First-principles data

Al5 Cu2 Ni3 (Cmmm, orthorhombic), (100) facet, thickness t = 4.1 Å / PBEsol / calculated VBM–CBM gap: 0.00 eV
ZrPd2Si2 (Cmc21) / HSE12s / calculated VBM–CBM gap: 0.00 eV
Ir5 Ta1 (Cmmm, orthorhombic), (010) facet, thickness t = 11.6 Å / HSE06 / calculated VBM–CBM gap: 0.00 eV
Fe1 Ni3 Pt1 (Cm, monoclinic) / rMS-RPBEl / calculated VBM–CBM gap: 0.00 eV
S2 Sb2 Te1 (R-3m, rhombohedral) / LDA (VWN) / calculated VBM–CBM gap: 0.80 eV
Hf4 Ni2 Pd1 Pt1 Si4 (Pm, monoclinic) / PBEsol / calculated VBM–CBM gap: 0.59 eV
Cd1 Li2 Se1 Si1 Te3 (Cm, monoclinic) / r2SCAN / calculated VBM–CBM gap: 1.55 eV
AgS2 (Pa-3) / HISS+SOC / calculated VBM–CBM gap: 0.00 eV
NaBeSb (P63/mmc) / r2SCAN / calculated VBM–CBM gap: 1.20 eV
Pd2 Si1 (Fm-3m, cubic), (110) facet, thickness t = 12.0 Å / HISS / calculated VBM–CBM gap: 0.00 eV [measured: bulk Pd2 Si1 (P-62m): band gap 0 eV (a metal, no gap)]
As1 Rh1 S1 (Pmn2$_1$, orthorhombic), (100) facet, thickness t = 9.1 Å / SOGGA / calculated VBM–CBM gap: 0.00 eV [measured: bulk As1 Rh1 S1 (phase not stated): band gap 1.2 eV]
Cu2 P2 Th1 (P-3m1, trigonal), (11-20) facet, thickness t = 7.9 Å / HSE06 / calculated VBM–CBM gap: 0.85 eV